DFT results

Hf2Cr3N5 (I4/mmm) was studied in PET-OMat-S (machine-learned potential) (remark: not the ground state), where its min. optical phonon freq. at Γ (imag. as negative) equals -186.4 cm-1.
Within PET-OMat-S (machine-learned potential), MoCrC2 (P6_3/mmc) is found to have a min. optical phonon freq. at Γ (imag. as negative) of 136.8 cm-1.
Within MACE-MPA-0 (machine-learned potential), LiAgClBr (P4/mmm) (-2.4% biaxial strain in the (100) plane) is found to have a min. optical phonon freq. at Γ (imag. as negative) of -127.1 cm-1.
Within MACE-MPA-0 (machine-learned potential), MgCo3O4 (Amm2) (remark: not the ground state) is found to have a min. optical phonon freq. at Γ (imag. as negative) of 25.59 cm-1.
Within SevenNet-0 (machine-learned potential), VW2N3 (P-6m2) is found to have a min. optical phonon freq. at Γ (imag. as negative) of 48.73 cm-1.
Within SevenNet-l3i5 (machine-learned potential), Y3TiN4 (Pm-3m) is found to have a min. optical phonon freq. at Γ (imag. as negative) of -333.0 cm-1.
LaLuO3 (P3m1) (-0.75% uniaxial strain along [11-20]) was studied in PET-OMat-S (machine-learned potential), where its min. optical phonon freq. at Γ (imag. as negative) equals 92.75 cm-1.
Within PET-OMat-S (machine-learned potential), cubic BAs (F-43m) (+1.12% shear strain between [001] and [110]) is found to have a min. optical phonon freq. at Γ (imag. as negative) of 682.2 cm-1.
Within PBE, ordered Mg0.5Zn0.5O (P3m1) is found to have a min. optical phonon freq. at Γ (imag. as negative) of 129.8 cm-1.
ordered YTa0.5Nb0.5O4 (C2) (+1.5% uniaxial strain along [001]) was studied in MACE-MPA-0 (machine-learned potential), where its min. optical phonon freq. at Γ (imag. as negative) equals 103.6 cm-1.
Within LDA, CsCl-type CaTl (+1.12% shear strain between [001] and [110]) is found to have a min. optical phonon freq. at Γ (imag. as negative) of 135.8 cm-1.
Within PBEsol, KLiTe (P4/nmm) (+1.5% biaxial strain in the (001) plane) is found to have a min. optical phonon freq. at Γ (imag. as negative) of 68.89 cm-1, an average high-frequency dielectric constant of 4.578, a long-wavelength index of refraction (isotropic average) of 2.140 and a Δn (n_e − n_o) of -0.089.
Within PBE, NbAs (I4_1md) (on the lattice of NbP) is found to have a min. optical phonon freq. at Γ (imag. as negative) of 159.8 cm-1.
Within PET-MAD-S 1.6 (machine-learned potential), MgZn2S2Se (P3m1) is found to have a min. optical phonon freq. at Γ (imag. as negative) of 56.17 cm-1.
CoNi3Ge2Si2 (Pmm2) was studied in PET-OMat-S (machine-learned potential) (remark: doubtful), where its min. optical phonon freq. at Γ (imag. as negative) equals 56.52 cm-1.
NbP (I4_1md) (-1.5% biaxial strain in the (110) plane) was studied in PBE, where its min. optical phonon freq. at Γ (imag. as negative) equals 183.6 cm-1.
rock-salt SnSe (Fm-3m) (+0.8% biaxial strain in the (001) plane) was studied in PBEsol, where its min. optical phonon freq. at Γ (imag. as negative) equals 17.94 cm-1.
TiMoCu2 (P4mm) was studied in EAM (force field) (remark: doubtful: it relaxed to a cell whose proportions differ from the given one's by over 8%), where its min. optical phonon freq. at Γ (imag. as negative) equals 148.2 cm-1.
Within GFN1-xTB (tight binding), ordered Al0.5Ga0.5P (P-4m2) is found to have a min. optical phonon freq. at Γ (imag. as negative) of 105.9 cm-1.
Within rev-vdW-DF2, SiCl3 (C2/m) (+2.25% shear strain between [010] and [100]) is found to have a min. optical phonon freq. at Γ (imag. as negative) of 27.28 cm-1.
Within PET-OMAD-S (machine-learned potential), ZnAl2 (P-3m1) (-1% biaxial strain in the (0001) plane) is found to have a min. optical phonon freq. at Γ (imag. as negative) of 103.3 cm-1.
Mg2PbBiBr3 (P4/mmm) was studied in PBE, where its min. optical phonon freq. at Γ (imag. as negative) equals -103.2 cm-1.
AlTaRuCo5 (Pmm2) was studied in MACE-MPA-0 (machine-learned potential), where its min. optical phonon freq. at Γ (imag. as negative) equals 89.04 cm-1.
Within PBEsol, Ga3AlN4 (Amm2) (+2% uniaxial strain along [010]) is found to have a min. optical phonon freq. at Γ (imag. as negative) of 135.0 cm-1, an average high-frequency dielectric constant of 5.586 and a long-wavelength index of refraction (isotropic average) of 2.363.
Within MACE-MPA-0 (machine-learned potential), LuYCu6 (R-3m) is found to have a min. optical phonon freq. at Γ (imag. as negative) of 57.70 cm-1.
Within MACE-MPA-0 (machine-learned potential), CaAuAs (P6_3/mmc) is found to have a min. optical phonon freq. at Γ (imag. as negative) of 33.14 cm-1.
Within SevenNet-0 (machine-learned potential), Sr2HfTaO6 (P4/mmm) is found to have a min. optical phonon freq. at Γ (imag. as negative) of 54.31 cm-1.
Within non-SCC DFTB (tight binding), w-BN (-2% biaxial strain in the (10-10) plane) is found to have a min. optical phonon freq. at Γ (imag. as negative) of 474.0 cm-1.
ordered ZnSe0.75Te0.25 (P3m1) was studied in LDA, where its min. optical phonon freq. at Γ (imag. as negative) equals 36.00 cm-1.
Within PBE, Cs2MoNaF6 (Fm-3m) (-1.2% biaxial strain in the (111) plane) is found to have a min. optical phonon freq. at Γ (imag. as negative) of 67.37 cm-1.
Within PW91, RbAgCl2 (P-3m1) is found to have a min. optical phonon freq. at Γ (imag. as negative) of 48.76 cm-1.
Within PET-OMAD-S (machine-learned potential), LiAgS2 (Pnnm) is found to have a min. optical phonon freq. at Γ (imag. as negative) of 50.17 cm-1.